DFT results

[PET-OMAD-S (machine-learned potential)] tetragonal AgPbAs (space group P4₂/mmc, #131): V/N = 27.5 Å³/atom